| Formula | Case | Functional | Remark | Crystallographic density [g/cm3] | Effective frequency of the polar lattice vibrations [cm-1] |
|---|---|---|---|---|---|
| tetragonal (P42/nmc) HfO2 with Ce on 6.25% of the cation sites | clamped to the polar phase's (111) plane at +2% biaxial strain, in its own lowest orientation, one quasi-random Hf30Ce2O64 cell | r2SCAN+rVV10 | the tetragonal cell is distorted, and is tetragonal only on average | 10.192 | 275 |